According to PET-OMat-S (machine-learned potential), Fe7Mn (Pmmm) has a cell volume per atom of 11 Å^3/atom.
According to r2SCAN+rVV10, CoNi2InSb (P3m1) has a cell volume per atom of 15 Å^3/atom.